According to optB88-vdW, As1 Rh1 Sr1(001) surface in P2_13, cubic (6.5 Å thin film) (remark: doubtful: it includes the strain energy of another functional's geometry) has a surface energy γ of 1.10 J/m^2.